Calculated properties

- RhTi2C in R-3m, (11-20) slab, 5.9-Å-thick slab: r2SCAN+SOC D(E) averaged from about 0.2 eV below to about 0.2 eV above EF 0.544 states/eV per atom
- Ni7Si in Fm-3m, Ge replacing Si (Ge_Si), sublattice concentration 1/4: rVV10 D(E) averaged from about 0.4 eV below to about 0.4 eV above EF 1.289 states/eV per atom, total magnetic moment per cell 10.48 μB, maximum spin magnetic moment on a single atom 0.582 μB
- TaFePb2O6 in I4/m: PET-OMat-S (machine-learned potential) (remark: not the ground state) mean atomic volume 13.0 Å³ per atom
- Ga8P3As5 in P2, neutral P-on-As antisite (site 2 of 3), 32-atom cell, from the pure elements: r2SCAN ΔEf -0.12 eV
- L12 Pd3Fe, Y replacing Pd (Y_Pd), sublattice concentration 1/24: HSE06 maximum spin magnetic moment on a single atom 3.860 μB
- Hf2CSe in R3m: PBEsol incompressibility 175 GPa
- ScBiSe in P4/nmm, neutral Bi-on-Se antisite, 24-atom cell: HSE06 D(E) averaged from about 0.4 eV below to about 0.4 eV above EF 0.381 states/eV per atom
- SnNiIn in F-43m, neutral In-on-Ni antisite (In_Ni), 24 atoms per supercell: HSE06 D(E) averaged from about 0.4 eV below to about 0.4 eV above EF 0.277 states/eV per atom